Relaxed structures from a DFT study of P on Ga's site at the Ga core of the 90° Shockley partial in GaAs (F-43m)

They can include metastable forms and reference structures, such as a clean host or a free molecule. Learned potentials proposed many of the starting structures, and made any amorphous part.

The defect in the dipole's cell (As288Ga287P, charge +3, net moment 1 μB), relaxed in r2SCAN:
576
Lattice="19.6274 -19.6999 0.0151 21.968 19.6999 -0.0305 0 0 16.0337" pbc="T T T"
As 20.428 -16.821 0.01
Ga 22.714 -15.987 0.012
As 15.678 -13.532 0.01
As 22.616 -13.533 0.008
Ga 17.996 -12.707 0.011
As 10.978 -10.26 0.02
As 17.964 -10.244 0.007
Ga 20.284 -9.432 0.005
As 20.321 -6.971 0.003
As 27.198 -6.987 -0.001
Ga 15.695 -6.161 0.001
Ga 22.64 -6.15 0
Ga 29.503 -6.202 0.018
Ga 8.59 -6.132 0.014
As 8.489 -3.669 0.015
As 15.832 -3.692 0.001
As 22.762 -3.689 -0.003
As 29.561 -3.746 0.011
Ga 3.804 -2.868 0.015
Ga 18.2 -2.876 -0.002
As 18.567 -0.43 -0.002
Ga 1.103 0.422 0.02
As 35.446 2.824 0.002
As 14.359 2.943 0.008
As 21.158 2.88 -0.007
Ga 16.696 3.731 0.004
Ga 23.493 3.718 -0.009
Ga 37.756 3.71 -0.013
As 30.601 6.102 0.029
As 16.691 6.165 0.005
As 23.588 6.17 -0.004
Ga 32.938 6.949 -0.002
Ga 19.002 6.982 -0.003
Ga 25.92 6.979 0
As 12.134 9.41 -0.012
As 19.016 9.428 0.002
As 25.949 9.439 -0.003
Ga 14.429 10.208 0.026
Ga 21.318 10.261 -0.007
Ga 28.274 10.256 0.009
As 21.277 12.716 -0.011
As 28.243 12.723 -0.007
Ga 16.688 13.465 -0.01
Ga 23.581 13.541 -0.013
As 23.47 15.997 -0.023
Ga 18.849 16.799 -0.021
As 3.449 -0.416 0.08
Ga 7.932 0.421 0.068
Ga 30.59 3.616 0.083
As 14.403 12.644 0.068
Ga 31.872 -3.018 0.215
P 13.957 0.643 0.225
As 32.431 -0.628 0.724
Ga 11.465 0.624 1.406
As 34.725 -0.619 1.74
As 12.208 -3.594 1.847
Ga 12.166 -6.089 1.942
Ga 14.621 -2.834 1.939
As 28.788 -0.477 1.946
Ga 24.338 0.432 1.931
As 10.963 2.966 1.887
Ga 8.687 7.021 1.946
As 16.982 -16.815 2.011
Ga 19.283 -15.979 2.016
As 19.165 -13.527 2.013
As 26.036 -13.5 1.991
Ga 14.47 -12.75 2.015
Ga 21.468 -12.708 2.01
As 14.464 -10.266 2.009
As 21.434 -10.253 2.007
As 28.301 -10.253 1.989
Ga 30.611 -9.508 2.001
Ga 9.813 -9.405 2.028
Ga 16.796 -9.437 2.015
Ga 23.735 -9.428 2.006
As 30.604 -7.083 2.007
As 16.838 -6.962 2.017
As 23.765 -6.976 2.004
As 9.818 -6.909 2.014
Ga 19.177 -6.156 2.009
Ga 26.07 -6.172 2
As 5.02 -3.672 2.026
As 19.307 -3.692 2.014
As 26.163 -3.716 1.996
Ga 35.105 -3.038 2.007
Ga 21.649 -2.857 1.999
Ga 28.469 -2.934 2.011
As 21.979 -0.409 1.983
As 15.182 -0.34 1.974
Ga 39.276 0.433 1.973
Ga 17.533 0.467 1.988
As 4.232 2.876 2
As 17.745 2.899 2.02
As 24.643 2.877 1.986
Ga 34.156 3.57 2.007
Ga 20.06 3.723 2.003
Ga 27.018 3.671 1.996
Ga 6.477 3.765 1.965
Ga 13.215 3.809 2.016
As 27.09 6.139 1.999
As 34.1 6.071 1.994
As 13.277 6.222 1.988
As 20.135 6.168 2.003
Ga 29.439 6.939 2.04
Ga 15.58 6.989 2.014
Ga 22.448 6.999 2
As 15.58 9.419 2.024
As 29.46 9.427 2.013
As 22.474 9.452 2
Ga 17.873 10.242 2.007
Ga 24.79 10.274 1.999
As 17.832 12.687 2.005
As 24.76 12.734 1.994
Ga 20.117 13.525 1.995
Ga 27.077 13.565 2
As 20.005 15.978 1.983
Ga 22.285 16.818 1.98
As 21.968 19.275 1.989
Ga 32.889 -6.303 2.115
Ga 7.334 -2.8 2.059
Ga 4.642 0.431 2.063
As 31.709 2.769 2.137
As 32.853 -3.874 2.24
As 7.036 -0.344 2.193
Ga 31.033 0.395 2.453
As 11.783 -0.392 3.646
Ga 11.157 -2.801 3.912
As 38.078 -0.43 3.914
Ga 27.647 0.405 3.902
Ga 35.692 0.414 3.878
As 9.842 6.239 3.937
As 20.437 -16.819 4.019
Ga 22.724 -15.985 4.02
As 15.674 -13.542 4.015
As 22.612 -13.537 4.015
Ga 17.994 -12.714 4.015
Ga 24.898 -12.711 4.009
As 10.98 -10.266 4.025
As 17.967 -10.252 4.014
As 24.859 -10.269 4.008
Ga 27.153 -9.473 3.998
Ga 13.302 -9.399 4.004
Ga 20.285 -9.437 4.011
As 20.323 -6.978 4.01
As 27.155 -7.042 4.005
As 13.319 -6.903 3.981
Ga 29.465 -6.336 4.011
Ga 22.638 -6.152 4.007
Ga 15.665 -6.094 4
Ga 8.666 -6.022 4.026
As 29.457 -3.922 4
As 36.237 -3.77 4.03
As 22.756 -3.695 4.003
As 15.758 -3.599 4.003
As 8.685 -3.506 4.027
Ga 3.785 -2.876 4.02
Ga 25.074 -2.874 3.998
Ga 18.157 -2.847 4.005
As 3.465 -0.418 4.028
As 18.486 -0.402 4.046
As 25.345 -0.422 3.973
Ga 1.135 0.429 4.001
Ga 20.862 0.433 4.003
Ga 14.043 0.459 4.039
As 28.152 2.827 4.024
As 14.305 2.9 3.987
As 21.161 2.879 4.005
As 35.417 2.856 3.995
As 7.565 2.995 3.991
Ga 16.606 3.717 4.016
Ga 23.5 3.711 3.995
Ga 37.754 3.7 3.978
Ga 9.835 3.817 3.956
As 16.688 6.158 4.016
As 23.598 6.169 3.999
Ga 32.941 6.938 4.007
Ga 12.136 7.01 3.999
Ga 18.994 6.977 4.008
Ga 25.931 6.989 4
As 12.131 9.434 4.003
As 19.015 9.423 4.007
As 25.969 9.459 3.999
Ga 14.438 10.195 4.037
Ga 21.315 10.258 4.004
Ga 28.301 10.295 4.009
As 21.274 12.712 3.999
As 28.302 12.781 3.998
Ga 16.688 13.481 4.017
Ga 23.575 13.536 3.996
As 23.458 15.99 3.987
Ga 18.851 16.818 3.979
Ga 30.574 3.609 4.132
As 30.597 6.096 4.072
As 14.422 12.621 4.077
Ga 31.666 -3.046 4.243
Ga 8.043 0.606 4.276
As 31.151 -0.641 4.772
Ga 10.292 0.625 5.301
As 28.847 -0.628 5.761
As 34.778 -0.483 5.925
Ga 39.25 0.423 5.927
As 10.943 2.926 5.911
As 16.96 -16.822 6.016
Ga 19.268 -15.989 6.021
As 19.155 -13.533 6.023
As 26.039 -13.495 6.025
Ga 14.507 -12.704 6.018
Ga 21.461 -12.715 6.021
As 21.425 -10.26 6.019
As 28.307 -10.257 6
As 14.481 -10.233 6.005
Ga 30.609 -9.488 6.027
Ga 9.815 -9.406 6.029
Ga 16.806 -9.41 6.009
Ga 23.726 -9.439 6.011
As 30.604 -7.06 6.035
As 23.75 -6.99 6.013
As 9.824 -6.91 6.026
As 16.839 -6.939 5.998
Ga 26.056 -6.202 6.011
Ga 12.166 -6.072 6.004
Ga 19.178 -6.146 6.008
As 26.123 -3.756 6.011
As 5 -3.698 6.014
As 19.302 -3.687 6.003
As 12.222 -3.575 6
Ga 28.424 -3.032 5.987
Ga 21.644 -2.859 6.005
Ga 35.079 -2.946 6.016
Ga 7.307 -2.823 6.019
As 21.962 -0.411 6.006
Ga 24.295 0.443 5.991
As 4.229 2.887 6.015
As 17.704 2.874 6.016
As 24.621 2.885 6.007
Ga 13.217 3.748 5.985
Ga 20.029 3.705 6.006
Ga 26.982 3.699 6
Ga 34.237 3.688 6.037
Ga 6.487 3.771 6.019
As 13.258 6.181 5.995
As 20.128 6.157 6.01
As 27.078 6.16 6.012
As 34.154 6.151 6.01
Ga 8.701 7.01 5.964
Ga 15.558 6.976 6.021
Ga 22.444 6.985 6.004
Ga 29.423 6.968 6.048
As 15.576 9.41 6.039
As 22.472 9.441 6.006
As 29.455 9.447 6.021
Ga 17.872 10.229 6.012
Ga 24.789 10.26 6.004
As 17.84 12.671 6.009
As 24.753 12.72 5.998
Ga 20.119 13.533 6.001
Ga 27.068 13.544 5.997
As 20.007 15.99 5.988
Ga 22.289 16.828 5.989
As 21.98 19.287 5.965
Ga 32.898 -6.292 6.091
Ga 14.624 -2.796 6.051
As 6.783 -0.405 6.114
Ga 4.483 0.433 6.067
Ga 17.339 0.438 6.061
As 32.866 -3.86 6.171
As 14.94 -0.342 6.164
As 31.91 2.822 6.151
Ga 32.552 0.44 6.459
As 10.253 -0.391 7.641
Ga 10.827 -2.799 7.918
As 25.494 -0.419 7.933
Ga 27.896 0.417 7.894
Ga 35.932 0.389 7.881
Ga 9.861 3.786 7.924
As 20.43 -16.819 8.027
Ga 22.716 -15.985 8.03
As 15.678 -13.529 8.026
As 22.618 -13.531 8.025
Ga 17.994 -12.698 8.027
Ga 24.897 -12.672 8.018
As 10.978 -10.257 8.037
As 17.959 -10.231 8.023
As 24.875 -10.231 8.016
Ga 13.309 -9.424 8.013
Ga 20.281 -9.426 8.022
Ga 27.179 -9.434 8.005
As 20.314 -6.965 8.02
As 27.199 -6.99 8.015
As 13.348 -6.946 7.989
Ga 29.506 -6.209 8.036
Ga 8.598 -6.124 8.031
Ga 15.692 -6.139 8.016
Ga 22.634 -6.147 8.017
As 29.563 -3.751 8.028
As 36.228 -3.794 8.004
As 8.508 -3.657 8.033
As 15.816 -3.675 8.013
As 22.753 -3.686 8.014
Ga 3.81 -2.866 8.031
Ga 18.18 -2.867 8.016
Ga 25.077 -2.861 8.008
As 18.518 -0.421 8.012
As 38.23 -0.436 7.965
Ga 1.105 0.424 8.036
Ga 20.85 0.433 7.999
As 35.447 2.825 8.019
As 7.62 2.897 8.004
As 21.145 2.877 8.011
As 28.186 2.855 7.98
As 14.341 3.012 8.013
Ga 23.482 3.716 8.008
Ga 37.757 3.712 8.004
Ga 16.643 3.761 8.014
As 30.601 6.102 8.046
As 9.838 6.212 7.962
As 16.708 6.19 8.022
As 23.586 6.169 8.013
Ga 12.132 6.994 7.998
Ga 19.008 7 8.013
Ga 25.918 6.979 8.017
Ga 32.938 6.952 8.015
As 12.133 9.416 8.006
As 19.024 9.442 8.018
As 25.95 9.441 8.014
Ga 14.43 10.212 8.044
Ga 21.324 10.269 8.009
Ga 28.276 10.259 8.026
As 21.282 12.723 8.006
As 28.249 12.728 8.01
Ga 16.689 13.467 8.007
Ga 23.585 13.545 8.004
As 23.475 16.001 7.994
Ga 18.85 16.8 7.996
As 3.455 -0.414 8.094
Ga 7.927 0.438 8.091
Ga 30.59 3.617 8.1
As 14.404 12.647 8.085
Ga 31.873 -3.02 8.232
Ga 13.91 0.63 8.243
As 32.431 -0.63 8.741
Ga 11.59 0.624 9.404
As 34.725 -0.619 9.756
As 12.225 -3.587 9.876
Ga 24.325 0.432 9.946
As 10.953 2.945 9.92
As 16.983 -16.814 10.027
Ga 19.284 -15.977 10.032
As 19.165 -13.524 10.027
As 26.039 -13.498 10.008
Ga 14.469 -12.747 10.032
Ga 21.468 -12.706 10.027
As 14.463 -10.261 10.025
As 21.433 -10.252 10.022
As 28.303 -10.254 10.006
Ga 30.615 -9.513 10.025
Ga 9.813 -9.402 10.045
Ga 16.792 -9.424 10.034
Ga 23.735 -9.428 10.022
As 30.607 -7.088 10.028
As 23.763 -6.976 10.019
As 9.821 -6.907 10.032
As 16.828 -6.946 10.04
Ga 26.07 -6.173 10.015
Ga 12.167 -6.076 9.961
Ga 19.17 -6.149 10.028
As 5.025 -3.67 10.043
As 19.293 -3.685 10.033
As 26.162 -3.717 10.011
Ga 35.105 -3.038 10.024
Ga 21.637 -2.855 10.017
Ga 28.468 -2.937 10.026
Ga 14.649 -2.829 9.996
As 28.788 -0.479 9.96
As 21.961 -0.407 9.997
Ga 17.472 0.44 10.024
Ga 39.276 0.434 9.988
As 4.232 2.877 10.018
As 17.716 2.883 10.017
As 24.639 2.876 10
Ga 34.157 3.571 10.023
Ga 20.031 3.714 10.015
Ga 27.016 3.671 10.011
Ga 6.477 3.768 9.984
Ga 13.197 3.835 9.991
As 27.089 6.139 10.015
As 34.101 6.072 10.01
As 13.268 6.244 10.022
As 20.131 6.163 10.017
Ga 8.694 7.02 9.961
Ga 15.575 6.995 10.025
Ga 22.443 6.996 10.017
As 15.581 9.424 10.042
As 29.46 9.428 10.03
As 22.474 9.451 10.016
Ga 17.873 10.246 10.023
Ga 24.79 10.274 10.016
As 17.833 12.69 10.022
As 24.762 12.735 10.011
Ga 20.118 13.527 10.012
Ga 27.079 13.567 10.017
As 20.006 15.979 9.999
Ga 22.286 16.819 9.996
As 21.968 19.276 10.003
Ga 32.89 -6.304 10.133
Ga 7.342 -2.799 10.075
As 15.161 -0.406 10.1
Ga 4.644 0.433 10.08
Ga 29.438 6.939 10.056
As 7.041 -0.343 10.214
As 31.71 2.769 10.152
As 32.854 -3.874 10.257
Ga 31.033 0.394 10.467
As 11.767 -0.389 11.696
Ga 11.156 -2.79 11.93
As 38.078 -0.43 11.93
Ga 27.647 0.404 11.914
Ga 35.693 0.414 11.894
Ga 9.831 3.825 11.947
As 20.437 -16.819 12.035
Ga 22.724 -15.987 12.04
As 15.674 -13.542 12.03
As 22.612 -13.538 12.031
Ga 17.994 -12.714 12.03
Ga 24.898 -12.713 12.026
As 10.979 -10.267 12.042
As 17.966 -10.252 12.028
As 24.859 -10.269 12.024
Ga 27.153 -9.474 12.013
Ga 13.301 -9.401 12.022
Ga 20.285 -9.437 12.027
As 20.322 -6.978 12.024
As 27.154 -7.043 12.02
As 13.318 -6.905 12
Ga 29.465 -6.336 12.028
Ga 22.637 -6.152 12.022
Ga 15.665 -6.101 12.047
Ga 8.665 -6.021 12.042
As 29.457 -3.922 12.016
As 36.237 -3.77 12.048
As 22.756 -3.696 12.016
As 8.685 -3.506 12.047
Ga 3.784 -2.876 12.035
Ga 18.151 -2.85 12.036
Ga 25.074 -2.875 12.012
As 3.461 -0.419 12.042
As 25.345 -0.422 11.983
Ga 1.133 0.427 12.015
Ga 20.866 0.434 12.029
As 28.152 2.827 12.038
As 14.295 2.89 11.974
As 21.159 2.879 12.013
As 35.417 2.856 12.011
As 7.561 2.997 12.01
Ga 16.595 3.711 12.011
Ga 23.498 3.711 12.008
Ga 37.754 3.699 11.994
As 9.838 6.244 11.961
As 16.685 6.153 12.026
As 23.597 6.17 12.015
Ga 32.941 6.937 12.024
Ga 12.135 7.004 12.031
Ga 18.991 6.975 12.019
Ga 25.931 6.989 12.017
As 12.132 9.43 12.035
As 19.013 9.421 12.022
As 25.969 9.458 12.016
Ga 21.313 10.257 12.02
Ga 28.3 10.295 12.025
As 21.273 12.71 12.015
As 28.301 12.781 12.015
Ga 16.688 13.481 12.035
Ga 23.575 13.535 12.012
As 23.457 15.99 12.003
Ga 18.851 16.818 11.996
As 15.754 -3.608 12.063
As 18.49 -0.404 12.071
Ga 14.023 0.449 12.091
Ga 30.574 3.609 12.147
As 30.597 6.095 12.088
Ga 14.438 10.194 12.056
As 14.422 12.62 12.096
Ga 31.666 -3.046 12.259
Ga 8.041 0.611 12.299
As 31.151 -0.641 12.786
Ga 10.29 0.621 13.321
As 28.847 -0.626 13.775
As 34.779 -0.483 13.942
Ga 39.25 0.421 13.943
As 10.914 2.926 13.922
As 16.959 -16.824 14.032
Ga 19.268 -15.991 14.037
As 19.155 -13.535 14.038
As 26.036 -13.498 14.044
Ga 14.507 -12.708 14.035
Ga 21.461 -12.717 14.037
As 21.426 -10.262 14.034
As 28.303 -10.253 14.019
As 14.482 -10.238 14.022
Ga 30.606 -9.484 14.048
Ga 9.814 -9.409 14.046
Ga 16.81 -9.425 14.03
Ga 23.726 -9.44 14.027
As 16.849 -6.959 14.025
As 23.751 -6.991 14.028
As 9.819 -6.914 14.044
Ga 19.185 -6.154 14.028
Ga 26.056 -6.202 14.026
Ga 12.163 -6.087 14.024
As 26.124 -3.756 14.025
As 4.995 -3.701 14.031
As 19.313 -3.694 14.02
As 12.197 -3.588 14.026
Ga 28.425 -3.03 14.002
Ga 21.655 -2.862 14.022
Ga 35.078 -2.946 14.033
Ga 7.296 -2.822 14.031
As 21.983 -0.414 14.02
Ga 24.309 0.443 14.005
As 4.228 2.881 14.034
As 17.722 2.893 14.015
As 24.624 2.885 14.02
Ga 13.194 3.695 13.962
Ga 20.051 3.713 14.018
Ga 26.984 3.699 14.015
Ga 6.484 3.767 14.038
As 13.265 6.14 14.032
As 34.154 6.149 14.027
As 20.129 6.161 14.023
As 27.079 6.159 14.028
Ga 8.693 7.016 13.98
Ga 15.558 6.963 14.031
Ga 22.446 6.987 14.02
As 22.471 9.441 14.022
As 29.454 9.445 14.038
Ga 17.87 10.222 14.028
Ga 24.788 10.26 14.021
As 17.839 12.665 14.027
As 24.751 12.718 14.015
Ga 20.117 13.53 14.018
Ga 27.065 13.542 14.013
As 20.006 15.987 14.005
Ga 22.287 16.826 14.006
As 21.979 19.286 13.981
As 30.603 -7.057 14.055
Ga 32.898 -6.291 14.109
Ga 14.586 -2.829 14.115
As 6.772 -0.403 14.13
Ga 4.479 0.423 14.084
Ga 17.411 0.468 14.102
Ga 34.236 3.687 14.053
Ga 29.423 6.967 14.064
As 15.573 9.399 14.057
As 32.866 -3.859 14.189
As 31.91 2.821 14.167
As 14.968 -0.314 14.264
Ga 32.552 0.44 14.475
As 10.25 -0.4 15.636
Ga 10.797 -2.811 15.935
Ga 27.901 0.418 15.91
Ga 35.932 0.389 15.898
Ga 9.846 3.8 15.926
Ga 24.894 -12.672 16.035
As 24.873 -10.231 16.034
Ga 13.31 -9.434 16.031
Ga 27.175 -9.432 16.023
As 13.349 -6.956 16.006
As 36.228 -3.796 16.021
Ga 25.084 -2.861 16.024
As 25.502 -0.419 15.95
As 38.231 -0.437 15.983
Ga 20.89 0.435 16.015
As 7.622 2.888 16.022
As 28.187 2.856 15.997
As 9.833 6.221 15.98
Ga 12.129 6.986 16.011
